Calculated properties

We ran HSE06 hybrid DFT on Mo on the W site (next to 8 W) in Ta-W compound TaW3 [P4/mmm, #123] (1 in 24) (remark: doubtful: it includes the strain energy of another functional's geometry) and found that its substitution energy is 0.04 eV.
We ran DFT-LDA on Sb on the Hg site (site 1 of 3) in magnesium cadmium mercury sulfide MgCd3Hg3S7 [P1, #1] (1 in 6) and found that its computed widest gap near the Fermi level is 0.754 eV and its computed gap between filled and empty levels is 0.000 eV.
When Zn substituting for Sc in rock-salt ScS [Fm-3m] (12.5% Zn) is calculated with r2SCAN meta-GGA, the density of states within about 0.4 eV of the Fermi level is 0.595 states/eV per atom.
We ran HSE06 hybrid DFT on a neutral Pd vacancy defect (next to 6 Au, 3 In and 3 Pd) in Pd-Au-In compound Pd4Au3In2 [C2/m, #12] (36-atom cell) and found that its density of states within about 0.4 eV of the Fermi level is 0.268 states/eV per atom.
We ran HSE06 hybrid DFT on a neutral Al-on-Pd antisite (site 3 of 4) in Zr-Pd-Al compound Zr2Pd9Al [P4/mmm, #123] (24-atom cell, from the pure elements) (remark: doubtful: it includes the strain energy of another functional's geometry) and found that its formation energy is 1.31 eV.
We ran rMS-RPBEl on a neutral Te-on-S antisite (site 3 of 3) in Ga2TeS [Cm, #8] (36-atom cell, from the pure elements) (remark: doubtful: it includes the strain energy of another functional's geometry) and found that its formation energy is 0.68 eV.
When Au on the Nb site in niobium subcarbide (Nb2C) [P-3m1, #164] (1 in 18) is calculated with r2SCAN meta-GGA, the substitution energy is 2.54 eV.
When Zr5SSe9 [Cm, #8] is calculated with PET-MAD-S 1.6+D3(BJ) (machine-learned potential), the volume is 25.2 Å³/atom.
We ran r2SCAN meta-GGA on Ta on the Ca site in barium calcium ruthenium oxide Ba2CaRuO6 [Fm-3m, #225] (1 in 4) (remark: not the ground state) and found that its substitution energy is -4.44 eV.
When the Sr-Pt-Al compound SrPtAl3 [Fmm2, #42] is calculated with DFT (PBEsol), the density of states within about 0.4 eV of the Fermi level is 0.473 states/eV per atom, the shear modulus (Hill average) is 37.70 GPa, the Young's modulus (Hill average) is 97.84 GPa, the Poisson's ratio (Hill average) is 0.298, the longitudinal speed of sound in a polycrystal is 4.706 km/s and the transverse speed of sound in a polycrystal is 2.527 km/s.
When the zinc cadmium tin antimonide ZnCdSn2Sb4 [I-4, #82] is calculated with MACE-MPA-0 (machine-learned potential), the transverse speed of sound in a polycrystal is 1.535 km/s and the elastic Debye temperature is 158.7 K.
When a neutral Ni vacancy defect in palladium nickel silicide Pd3NiSi4 [Pm, #6] (32-atom cell) is calculated with r2SCAN meta-GGA, the mean outward shift of the defect site's first shell of neighbours is -0.054 Å and the largest shift of a host atom is 0.129 Å.
We ran HSEsol on the (010) surface of La6NO5 [C2/m] (10.9 Å film) and found that its density of states within about 0.2 eV of the Fermi level is 0.513 states/eV per atom.
We ran DFT-LDA on As on the N site (site 4 of 4) in gallium aluminum nitride GaAl3N4 [Cc, #9] (1 in 16) (remark: doubtful: it includes the strain energy of another functional's geometry) and found that its substitution energy is 5.67 eV.
We ran BEEF-vdW on the Zr-Cu-In compound ZrCu9In2 [R-3m, #166] and found that its density of states within about 0.4 eV of the Fermi level is 0.448 states/eV per atom.
We ran r2SCAN meta-GGA on F substituting for O in Ba2ScAsO6 [Fm-3m] (1 in 24) and found that its lattice constant a is 8.062 Å, its mean distance from the doped site to its 2 nearest neighbours is 2.193 Å and its change in volume per atom is 2.132 %.